First-principles data

formula	case	functional	remark	film energy relative to the polar orthorhombic phase (Pca2_1) film [meV per formula unit]
tetragonal (P42/nmc) ZrO2 with N on 3.12% of the anion sites and compensating vacancies on 1.56% of the O sites	clamped to the polar phase's (001) plane at 0% biaxial strain, in its own lowest orientation, Zr32O61N2 cell	DFT (PBEsol)	the same calculation in r2SCAN+rVV10 missed its lab check	21.4
antipolar o-ZrO2 (Pbca) with 6.25% La cation substitution compensated by 1.56% vacancies on the O sublattice	clamped to the polar phase's (111) plane at -3% biaxial strain, in its own lowest orientation, one quasi-random Zr30La2O63 cell	HSE06 on r2SCAN+rVV10 geometries	not checked against measurements	10.8
Ce-substituted Pca2₁ HfO2, 12.5% of cation sites	clamped to the polar phase's (001) plane at +2% biaxial strain, in its own lowest orientation, one quasi-random Hf28Ce4O64 cell	DFT-LDA	not checked against measurements	-12.4
vacancy-compensated Sr-doped Hf0.5Zr0.5O2 (monoclinic, P21/c) with 3.12% Sr on cation sites and 1.56% vacancies on O sites	clamped to the polar phase's (001) plane at -3% biaxial strain, in its own lowest orientation, one quasi-random Zr16Hf15SrO63 cell	DFT (PBEsol)	not checked against measurements	-30.0
tetragonal (P42/nmc) HfO2 with Mg on 6.25% of the cation sites and compensating vacancies on 3.12% of the O sites	clamped to the polar phase's (111) plane at 0% biaxial strain, in its own lowest orientation, one quasi-random Hf30Mg2O62 cell	DFT-LDA	the same calculation in r2SCAN+rVV10 missed its lab check; the tetragonal cell is distorted, and is tetragonal only on average	6.1
vacancy-compensated Ga-doped ZrO2 (monoclinic, P21/c) with 6.25% Ga on cation sites and 1.56% vacancies on O sites	clamped to the polar phase's (001) plane at 0% biaxial strain, in its own lowest orientation, one quasi-random Zr30Ga2O63 cell	DFT (PBEsol)	not checked against measurements	-37.4
antipolar o-ZrO2 (Pbca) with 12.5% Ga cation substitution compensated by 3.12% vacancies on the O sublattice	clamped to the polar phase's (111) plane at 0% biaxial strain, in its own lowest orientation, one quasi-random Zr28Ga4O62 cell	r2SCAN meta-GGA	not checked against measurements; the polar phase is strongly distorted	38.8
non-polar orthorhombic (Pbcn) Hf0.5Zr0.5O2 with Ti on 12.5% of the cation sites	clamped to the polar phase's (111) plane at +2% biaxial strain, in its own lowest orientation, one quasi-random Hf14Zr14Ti4O64 cell	DFT (PBEsol)	not checked against measurements	23.8